Computed values

The reaction O-H* + HfCl4 → O-HfCl3* + HCl at a full inhibitor layer of butanoic acid (bound by nPrCOOH + OH* → C4H7O2* + H2O; 5.0 per nm²) on amorphous HfO2 with 6.7 OH/nm² (cell footprint 1.19 nm²) was studied in r2SCAN+rVV10 (remark: not checked against measurements; a lower path may exist; from a constrained structure, not a true saddle; one patch of a glass that a learned potential made), where its ETS − E(separated reactants) equals 2.56 eV, its surface reaction barrier starting from the adsorbed state equals 3.02 eV and its change in transition-state energy due to the inhibitor (inhibited − uninhibited, most favorable site on each) equals 4.20 eV.

Within r2SCAN+rVV10, the reaction [C6H6N]* + Ta(NMe2)5 → NMe2* + [C6H6N]Ta(NMe2)4* (Ta(NMe2)5 = pentakis(dimethylamido)tantalum) at a full inhibitor layer of aniline (bound by aniline → C6H6N* + ½ H2; 2.7 per nm²), less one molecule per cell, on bare W(110) surface (cell footprint 1.48 nm²) (remark: not checked against measurements; from a constrained structure, not a true saddle) is found to have an ETS − E(separated reactants) of 0.82 eV and a surface reaction barrier starting from the adsorbed state of 1.95 eV.

The reaction SiH(NMe2)3 → Si(NMe2)3* + H* (SiH(NMe2)3 = tris(dimethylamino)silane) at a full inhibitor layer of butanethiol (bound by BuSH → C4H9S* + ½ H2; 6.1 per nm²) on bare Cu(111) surface (in-plane cell area 1.48 nm², pressure of the gas 10 Pa) was studied in transition-state theory on optB88-vdW//r2SCAN+rVV10 (remark: not checked against measurements; a structure isn't fully relaxed; a surface atom is drawn up, over an unknown barrier; from a constrained structure, not a true saddle; its electronic state is in doubt; with estimated vibrations), where its Arrhenius activation energy at 250 °C, relative to the adsorbed state equals 3.62 eV, its log10[k(250 °C)/s⁻¹] for the adsorbed precursor state reacting equals -22.8 and its base-10 logarithm of the reactive sticking coefficient, 250 °C equals -36.0.

Within rev-vdW-DF2//r2SCAN+rVV10, MoCl5 adsorbed on a full inhibitor layer of aniline (bound by aniline → C6H6N* + ½ H2; 4.0 per nm²) on Ru(0001) surface covered by a quarter monolayer of oxygen on hcp sites in a (2×2) pattern (cell footprint 1.76 nm²) (remark: not checked against measurements; the adsorbed precursor is ionized, so this holds only at about one per cell) is found to have an adsorption energy for molecular (undissociated) adsorption, negative if favorable of -1.29 eV.

(cyclopentadienyl)tris(dimethylamido)hafnium adsorbed on α-cristobalite SiO2(101) surface with 4.9 Si-H groups per nm² (cell footprint 1.63 nm²) was studied in r2SCAN+rVV10, where its shortest distance from the molecule's Hf to the surface's H equals 3.36 Å and its net charge of the adsorbed molecule by Bader charge analysis equals 0.01 e.

Bis(acetylacetonato)dicarbonylruthenium adsorbed on a full inhibitor layer of aniline (bound by aniline → C6H6N* + ½ H2; 4.5 per nm²) on TiN(100) (clean surface) (cell footprint 1.78 nm²) was studied in r2SCAN+rVV10, where its shortest O–H distance between the molecule and an inhibitor (O in the molecule, H in the inhibitor) equals 2.49 Å, its vertical position of the precursor's Ru atom relative to the topmost non-hydrogen atom of the unperturbed layer, positive above equals 4.2 Å and its net charge of the adsorbed molecule by Bader charge analysis equals -0.02 e.